{"formula": "tetragonal Sc4BBi2(001)", "sg": "I4/mmm", "case": "15.0 Å thick film", "xc": "HSE06 hybrid DFT", "work function [eV]": 2.83}
{"formula": "Ca5Zn4Ge", "case": "(110) film, thickness t ≈ 10 Å (ordered-cell indices)", "xc": "DFT (PBEsol)", "work function [eV]": 3.14}
{"formula": "tetragonal Hf2IrSi2(100)", "sg": "P4/mbm", "case": "6.2 Å thick film", "xc": "r2SCAN meta-GGA", "work function [eV]": 4.14}
{"formula": "monoclinic Ca3Zn2Ge4(010)", "sg": "C2/m", "case": "8.4 Å thick film", "xc": "r²SCAN+D3(BJ)", "work function [eV]": 3.44}